DFT results

Task: estimate the HSE06 result for the Y_Zr–N_O center in HZO (#7) (polar orthorhombic phase, Hf and Zr in alternate (001) planes, charge +1, spin 1/2, on the O site with 2 Hf and 1 Zr at a mean 2.11 Å, about C1 symmetry, nucleus: Zr with 7 O at 1.99 to 2.26 Å, 2.99 Å from the atom with the most spin) (remark: the isotropic part lacks core polarization).
Answer: ⁹¹Zr anisotropic hyperfine coupling constant b (A∥ = a + 2b) -1.36 MHz

Q: What does HSE06 give for Mg on Zr's site next to N on O's site in monoclinic ZrO2 (P21/c) (charge 0, spin 1/2, on the O site with 3 Zr at a mean 2.09 Å, about C1 symmetry, nucleus: Zr with 7 O at 2.06 to 2.28 Å, 3.02 Å from the atom with the most spin) (remark: the isotropic part lacks core polarization)?
A: The ⁹¹Zr anisotropic hyperfine coupling constant b (A∥ = a + 2b) is -2.67 MHz.